Calculated properties

Cu + Ga system (two neutral atoms in free space), lowest electronic state found, spin-unrestricted; scalar-relativistic LDA (remark: unlike r2SCAN's); Nα − Nβ at R = 0.45 Å 0.00; Nα − Nβ at R = 1.3 Å 0.00
an isolated pair of neutral Ne and Ag atoms, lowest electronic state found, spin-unrestricted; scalar-relativistic LDA (remark: unlike r2SCAN's); Nα − Nβ at R = 0.2 Å 1; Nα − Nβ at R = 0.25 Å 1; Nα − Nβ at R = 0.3 Å 1; Nα − Nβ at R = 0.35 Å 1
Kr + I system (two neutral atoms in free space), lowest electronic state found, spin-unrestricted; scalar-relativistic r2SCAN; Nα − Nβ at R = 0.7 Å 1; Nα − Nβ at R = 0.8 Å 1; Nα − Nβ at R = 0.9 Å 1; Nα − Nβ at R = 1 Å 1; Nα − Nβ at R = 1.1 Å 1; Nα − Nβ at R = 1.2 Å 1
H + V system (two neutral atoms in free space), lowest electronic state found, spin-unrestricted; scalar-relativistic r2SCAN; Nα − Nβ at R = 0.05 Å 6; Nα − Nβ at R = 0.07 Å 6; Nα − Nβ at R = 0.1 Å 6; Nα − Nβ at R = 0.125 Å 6; Nα − Nβ at R = 0.15 Å 6; Nα − Nβ at R = 0.2 Å 4
Mg + Ni system (two neutral atoms in free space), lowest electronic state found, spin-unrestricted; scalar-relativistic Hartree-Fock (remark: unlike r2SCAN's); Nα − Nβ at R = 1 Å 2; Nα − Nβ at R = 1.1 Å 2; Nα − Nβ at R = 1.2 Å 2; Nα − Nβ at R = 1.3 Å 2; Nα − Nβ at R = 1.4 Å 2; Nα − Nβ at R = 1.5 Å 2
F + Lu system (two neutral atoms in free space), lowest electronic state found, spin-unrestricted; scalar-relativistic r2SCAN; Nα − Nβ at R = 0.2 Å 0.00; Nα − Nβ at R = 0.25 Å 0.00; Nα − Nβ at R = 0.3 Å 0.00; Nα − Nβ at R = 0.35 Å 0.00; Nα − Nβ at R = 0.4 Å 2; Nα − Nβ at R = 0.8 Å 2
Ar + Pb system (two neutral atoms in free space), lowest electronic state found, spin-unrestricted; scalar-relativistic r2SCAN; Nα − Nβ at R = 1.3 Å 2; Nα − Nβ at R = 1.4 Å 2; Nα − Nβ at R = 1.5 Å 2; Nα − Nβ at R = 1.6 Å 2; Nα − Nβ at R = 1.8 Å 2; Nα − Nβ at R = 2 Å 2
an isolated pair of neutral Tc and Ag atoms, lowest electronic state found, spin-unrestricted; scalar-relativistic MP2 (remark: unlike r2SCAN's); Nα − Nβ at R = 1.5 Å 2; Nα − Nβ at R = 2 Å 6; Nα − Nβ at R = 2.2 Å 6
Si + Co system (two neutral atoms in free space), lowest electronic state found, spin-unrestricted; scalar-relativistic r2SCAN; Nα − Nβ at R = 1.1 Å 1; Nα − Nβ at R = 1.2 Å 1; Nα − Nβ at R = 1.3 Å 1; Nα − Nβ at R = 1.4 Å 1; Nα − Nβ at R = 1.5 Å 1; Nα − Nβ at R = 1.6 Å 1
an isolated pair of neutral Rb and Re atoms, lowest electronic state found, spin-unrestricted; scalar-relativistic r2SCAN (remark: spin-contaminated, so the true ground state's may differ); Nα − Nβ at R = 1.6 Å 0.00; Nα − Nβ at R = 1.8 Å 0.00
an isolated pair of neutral Cr and Ta atoms, lowest electronic state found, spin-unrestricted; scalar-relativistic MP2 (remark: less sure, as one determinant describes the pair poorly; unlike r2SCAN's); Nα − Nβ at R = 1.8 Å 3
an isolated pair of neutral C and Cl atoms, lowest electronic state found, spin-unrestricted; scalar-relativistic Hartree-Fock (remark: unlike r2SCAN's); Nα − Nβ at R = 0.25 Å 3
V + Ga system (two neutral atoms in free space), lowest electronic state found, spin-unrestricted; scalar-relativistic CCSD(T) (remark: unlike r2SCAN's); Nα − Nβ at R = 1.6 Å 2
Fe + Rh system (two neutral atoms in free space), lowest electronic state found, spin-unrestricted; scalar-relativistic MP2 (remark: less sure, as one determinant describes the pair poorly; unlike r2SCAN's); Nα − Nβ at R = 1.5 Å 1
Mg + In system (two neutral atoms in free space), lowest electronic state found, spin-unrestricted; scalar-relativistic LDA (remark: unlike r2SCAN's); Nα − Nβ at R = 1.8 Å 1
an isolated pair of neutral Mn and As atoms, lowest electronic state found, spin-unrestricted; scalar-relativistic r2SCAN; Nα − Nβ at R = 0.6 Å 0.00; Nα − Nβ at R = 0.7 Å 0.00; Nα − Nβ at R = 0.8 Å 2; Nα − Nβ at R = 0.9 Å 2; Nα − Nβ at R = 1 Å 2; Nα − Nβ at R = 1.2 Å 2
P + Bi system (two neutral atoms in free space), lowest electronic state found, spin-unrestricted; scalar-relativistic r2SCAN; Nα − Nβ at R = 0.3 Å 2; Nα − Nβ at R = 0.35 Å 2; Nα − Nβ at R = 0.4 Å 2; Nα − Nβ at R = 0.45 Å 4; Nα − Nβ at R = 0.6 Å 2; Nα − Nβ at R = 0.7 Å 0.00
F + Pt system (two neutral atoms in free space), lowest electronic state found, spin-unrestricted; scalar-relativistic r2SCAN; Nα − Nβ at R = 1.2 Å 1; Nα − Nβ at R = 1.3 Å 1; Nα − Nβ at R = 1.4 Å 1; Nα − Nβ at R = 1.5 Å 1; Nα − Nβ at R = 1.6 Å 1
V + I system (two neutral atoms in free space), lowest electronic state found, spin-unrestricted; scalar-relativistic LDA (remark: unlike r2SCAN's); Nα − Nβ at R = 0.3 Å 2; Nα − Nβ at R = 0.35 Å 2; Nα − Nβ at R = 1.3 Å 4; Nα − Nβ at R = 1.5 Å 2; Nα − Nβ at R = 1.6 Å 2
an isolated pair of neutral Ru and Os atoms, lowest electronic state found, spin-unrestricted; scalar-relativistic MP2 (remark: less sure, as one determinant describes the pair poorly; unlike r2SCAN's); Nα − Nβ at R = 0.4 Å 4
an isolated pair of neutral As and Cs atoms, lowest electronic state found, spin-unrestricted; scalar-relativistic PBE0 (remark: unlike r2SCAN's); Nα − Nβ at R = 0.45 Å 2
Ne + Cr system (two neutral atoms in free space), lowest electronic state found, spin-unrestricted; scalar-relativistic r2SCAN; Nα − Nβ at R = 2.8 Å 6
an isolated pair of neutral Ba and Tl atoms, lowest electronic state found, spin-unrestricted; scalar-relativistic PBE0 (remark: unlike r2SCAN's); Nα − Nβ at R = 0.8 Å 5; Nα − Nβ at R = 1 Å 3
V + Hg system (two neutral atoms in free space), lowest electronic state found, spin-unrestricted; scalar-relativistic MP2 (remark: unlike r2SCAN's); Nα − Nβ at R = 1.1 Å 5